Computed values

Formula  Case  Functional  d_min(Sn-Ir) at the Sn solute [Å]  d_min(Sn-Al) at the Sn solute [Å]  net Bader charge of the Sn solute [e]  Volume of the Voronoi polyhedron around the Sn solute [Å^3]
substitutional Sn on the Al site at the Σ3 (112)[1-10] symmetric tilt grain boundary of CsCl-type IrAl  most stable site, one solute atom per 0.88 nm²  r²SCAN  2.65  3.08  1.00  15.2